Formula, Space group, Method, Unit-cell parameter a [angstrom], c-axis length [angstrom], Mass density [g/cm3], Mean nearest-neighbor separation [angstrom], Shortest interatomic distance [angstrom]
rhombohedral ordered Cd0.5Zn0.5O, R3m, PBEsol, 3.359, 17.01, 6.289, 2.015, 1.935